Calculated properties

Crystal & Symmetry & Case & Method & Remark & Result \\
\hline
zinc-blende SiGe & - & substitutional Hg impurity at the Si site (HgSi), ordered phase of the alloy, minimum-energy defect configuration at each q & DD-r²SCAN & not checked against measurements & triply degenerate eigenvalue of the elastic dipole tensor (q = -2, E_F = E_v, > 0 for dilatation of the crystal) 6.1 eV \\
hydroxylated α-cristobalite SiO2(101) (single silanols, 4.9 OH/nm²) & - & band of the Si-O stretch of OH bonded to Si (mixed with the motion of the slab's own bonds; 2 modes per cell) at the reacting site after the step Hf-O-H* + SiCl4 → Hf-O-SiCl3* + HCl (earlier: HfCl4 binds at O-H and loses Cl as HCl, then H2O replaces the grafted group's Cl with OH, releasing HCl (three times)), 1.6 nm² surface cell & r²SCAN+rVV10 & not checked against measurements; the product may have lower forms & per-cell infrared absorption intensity for light polarized normal to the surface 81 km/mol \\
ZrO2:Gd (Pca2₁, 6.25% cation-site substitution, 1.56% of O sites vacant for charge balance) & - & (001) film, biaxial strain ε = +3%, one Zr30Gd2O63 quasirandom cell, lowest-lying unconstrained +P to −P path found, 32 f.u. & r2SCAN meta-GGA & not checked against measurements; the path passes a structure below both polar states & transition-state energy for polarization switching, relative to the initial polar state 1.5 meV per formula unit \\
antipolar o-HfO2 (100) film (Pbca, freestanding, 6 cation layers thick) & - & Miller indices refer to a 10.0 × 5.2 × 5.0 Å cell, 2×1 supercell, clean surfaces & r²SCAN+rVV10 & not checked against measurements; the k-mesh can miss a band edge & mean electron affinity χ of the two faces, referenced to the bulk conduction band minimum 3.76 eV \\
gas-phase ion-pair formation e⁻ + InF3(NHMe2) → InF3⁻ + HNMe2⁺ + e⁻ & - & - & r²SCAN-D4//ωB97X-D3(BJ) & not checked against measurements & thermodynamic energy threshold E_thr at 0 K 7.05 eV \\
polar orthorhombic (Pca21) HfO2 with Sc on 6.25% of the cation sites, compensating vacancies on 1.56% of the O sites and uncompensated vacancies on 1.56% of the O sites & - & stress-free, one quasi-random Hf30Sc2O62 cell, uniform polarization reversal through the tetragonal structure & r²SCAN+rVV10 & - & average anion displacement relative to the cations 0.553 Å; average dynamical charge per anion along the switching path -1.94 e \\
gaseous CuCl(OH2)⁻ & - & doublet, in loosely held pieces, anion of: aquachlorocopper & ωB97X-D3(BJ) & - & stockholder (Hirshfeld) charge on Cu -0.34 e; stockholder (Hirshfeld) charge on Cl -0.53 e; Hirshfeld N_α − N_β for the Cu atom 0.90; Hirshfeld N_α − N_β for the Cl atom 0.07 \\
S at the Ir Σ3 (111)[1-10] symmetric tilt GB (fcc) & - & A = 0.77 nm² per solute & r2SCAN meta-GGA & not checked against measurements & segregation energy to the free surface, referenced to a substitutional solute in bulk Ir, without solute migration to another surface site after cleavage (negative favours segregation) -3.26 eV \\
amorphous SiC:H with a hydrogen content of 42 at.% (simulation cell Si40C44H60) & - & reaction Si-Si + H2O → Si-OH + H-Si of one molecule with one Si-Si bond, at one 2.31 Å bond picked as typical, with the attacked Si bonded to 1 H, 2 C and 1 Si, and the leaving Si to 2 C and 2 Si at angles of 103°, 113° and 114° to the bond, in the product & r²SCAN+rVV10 & the glass is a bond-switching model & distance d between the Si at the site of attack and the leaving Si 3.30 Å; Si–O distance (attacked atom to the molecule's O) 1.65 Å; distance d(O–H) between the molecule's O and the H being transferred 2.47 Å; distance between the leaving-group silicon and the transferring hydrogen 1.46 Å \\
diamond (carbon) & - & substitutional La impurity (LaC), defect charge of +1 & r2SCAN meta-GGA & - & minimum lanthanum–carbon separation r_min 1.90 Å; bond-stretching force constant k between La and its nearest C neighbor 27.5 eV/Å²; La–C distance (2nd to 4th nearest C atoms) 2.04 Å; La–C stretching force constant for the 2nd to 4th nearest C atoms 22.4 eV/Å² \\
isolated system of one neutral rubidium atom and one neutral hafnium atom & - & lowest electronic state identified & scalar-relativistic r²SCAN & - & highest occupied one-electron energy level at an internuclear separation of 2.4 Å -2.45 eV; highest occupied one-electron energy level at an internuclear separation of 2.6 Å -2.34 eV; highest occupied one-electron energy level at an internuclear separation of 2.8 Å -2.24 eV; highest occupied one-electron energy level at an internuclear separation of 3 Å -2.14 eV \\
clean tetragonal SrTiO3(001) with TiO2 as the outermost layer & - & etch step *Ti + *OH + HCl(g) → *Ti-Cl + H2O(g) (HCl turning OH into H2O, with its Cl going to Ti; once the site has reacted with 1 HCl), 1.21 nm² supercell & HSE06-D3(BJ)//r²SCAN+rVV10 & not checked against measurements; a barrierless path may exist; a better way to the gas may need less; the barrier may be largely the molecule's release from another site & overall activation energy with desorption included, taken as the largest climb from any state to a later one 1.23 eV \\
gas-phase reaction SiFCl3 → SiCl3 + F & - & - & ωB97M(2)//PBE0-D3(BJ) & - & bond dissociation enthalpy at 298 K 642.0 kJ/mol \\
anatase-type TiO2 containing 1 oxygen vacancy and 1 Ti-site Be for every 8 formula units & - & space group P1, fully optimized lattice, most stable atomic arrangement found, axes referred to ideal anatase with a ≤ b & DFT-LDA & not checked against measurements; an anion lies between two sites, so this means little; includes local shifts around the defects & mean Ti polar displacement ⟨u_a⟩ 0.007 Å; mean polar displacement Δ_Ti along b 0.027 Å; average polar shift of Ti in the c direction 0.063 Å; ionic polarization P_ion (nominal charges) 14.3 μC/cm² \\
clean NiSi(010) surface (indexed in Pnma with b as the shortest axis) & - & C atom (bonded to 3 H and Al, and to Ni of the surface; C-Al 2.08 Å, C-surface Ni 2.20 Å) of intact adsorbed AlMe3, at a coverage of 0.89/nm² & r²SCAN+rVV10 & the thin slab distorts; the surface is metastable, as it has a lower form; at best metastable, as a reacted form is lower & shortest C–H bond length 1.09 Å; longest C–H bond length 1.10 Å; vertical position with respect to the top non-H surface atom prior to adsorption 2.4 Å \\
gas-phase reaction BF3(NHMe2) → BF3 + HNMe2 & - & - & r²SCAN-D4//PBE0-D3(BJ) & this method missed its lab check & bond dissociation enthalpy at 298 K 119.9 kJ/mol \\
a-Al2O3 with a surface OH coverage of 7.2 per nm² & - & reaction Mo(CO)6 → Mo(CO)5* + CO at a full inhibitor layer of ethanethiol (bound by EtSH + OH* → C2H5S* + H2O; 4.5 per nm²), less one molecule per cell,, surface cell area 1.11 nm² & r²SCAN+rVV10 & one patch of a glass that a learned potential made; the slab has a lower form & d(Mo–O) of the reacting pair at the TS 2.77 Å; d(Mo–C) of the reacting pair at the TS 2.70 Å \\
reaction RhCp(CO)2* + H* → Rh(CO)2* + CpH* on Si-terminated MnP-type RhSi(011) (axes b < a < c) & - & - & RPBE//rev-vdW-DF2 & the path may rise further; a lower path, on which other bonds change too, may exist; only an estimate, as no saddle converged & activation barrier from reactants adsorbed at infinite separation 1.33 eV \\
Ti substituting for S in free-standing monolayer 2H-WS2 & - & - & r²SCAN+rVV10 & - & most stable charge state for E_F at midgap 0.00 e \\
F–H bond cleavage in adsorbed HF on Mo(321), leaving F* and H* & - & - & r²SCAN+rVV10//rev-vdW-DF2 & the same calculation in rev-vdW-DF2 missed its lab check & transition-state energy relative to the adsorbed reactant 0.13 eV; E_TS − E(gas-phase reactant) -0.54 eV \\
SiCl3CH3* → SiCl2CH3* + Cl* on Ru(0001) & - & - & r²SCAN+rVV10//rev-vdW-DF2 & not checked against measurements & ΔE_rxn (species adsorbed separately) -2.40 eV \\
GeTe & R3m & cleavage on the (11-20) plane, polar rhombohedral structure, cut between atomic planes 2.09 Å apart, with Ge and Te outermost on both sides & r²SCAN+rVV10 on r²SCAN geometries & not checked against measurements & work of cleavage into two relaxed (1×1) surfaces 1.006 J m-2; sum of the unrelaxed surface energies of the two cleavage faces (γ_1 + γ_2) 1.404 J m-2; peak cohesive stress in unrelaxed cleavage, approximated by the stress at r2SCAN's peak-stress opening 8.24 GPa \\
AlN(10-10) with all top-layer Al and N atoms singly terminated by OH and H, respectively & - & etch step *Al + *OH + HBr(g) → *Al-Br + H2O(g) (HBr turning OH into H2O), cell area 0.93 nm² & r²SCAN+rVV10 & the surface is metastable, as it has a lower form & ZPE correction to the reaction energy (separated reactants → separated products) 0.05 eV \\
β-Ga2O3 (C2/m) with Ta on 8.33% of the Ga sites (3.2×10²¹ cm⁻³) & - & periodic array of neutral dopants, site beside 6 O, at the undoped r2SCAN lattice, no spin-orbit coupling & TASK on r²SCAN geometries & not checked against measurements; dopant states pin the Fermi level, so the carrier count is an estimate & Fermi level position above the CBM 1.193 eV \\